Q: What does PBEsol give for CdS in P4_2/mnm, No. 136 (uniaxially strained by -3.6% along [110], zero transverse strain) (remark: doubtful)?
A: The average high-frequency dielectric constant is 5.935 and the static refractive index n(0) averaged over directions is 2.436.
Measurements on unstrained CdS (phase not stated) find a refractive index of 2.51 (at 589 nm, hexagonal form). Measurements on unstrained CdS (wurtzite, P63mc) find an electronic permittivity of 5.31.

Q: What does r²SCAN give for Hf3ZrCN3 in Pmm2 (remark: doubtful: the k-mesh, or the interpolation on it, may be too coarse)?
A: The density of states N(E) averaged over approximately E_F ± 0.2 eV is 0.282 states/eV per atom.

Task: estimate the PBEsol result for MgTlSbCl6 in P312, No. 149 (remark: doubtful).
Answer: electron band mass 1.12 m₀

Task: estimate the PBEsol result for Cu2Ga2Se3S in C2 (at 4 GPa).
Answer: volume 19.7 Å³/atom